{"compound": "alpha-quartz SiO2", "space_group": "P3221", "system": "interstitial Au, charge +2, spin 1/2, about C2 symmetry, nucleus: O with 2 Si at 1.64 to 1.66 Å, 2.47 Å from the atom with the most spin, mean of 2 alike", "method": "DD-PBE0 on HSE06 geometries", "remark": "the sign means little, as η is near 1", "electric quadrupole interaction constant eQV_zz/h of O-17 [MHz]": -4.89}